Task: estimate the DFT (PBEsol) result for Gd3Sc3TeO12 (space group R3).
Answer: volume 13 Å³/atom